Computed values

ordered Cd0.5Zn0.5O (Pmc21) by hybrid DFT (HSE06) -> magnetization M 0.00 μB/atom